DFT results

Compound & Space group & Case & Functional & Bromine donor binding energy below the conduction band edge with the HSE06 hybrid functional [eV] & E$_A$ − E$_{VBM}$ of the defect (HSE06) [eV] & Deepest defect level from the nearest band edge (HSE06) [eV] \\
\hline
Mg5O4F2 & P-3m1 & Br on O's site & the study of a defect in HSE06 (with r2SCAN+rVV10's lattice and size correction) & 1.25 & 6.07 & 1.25 \\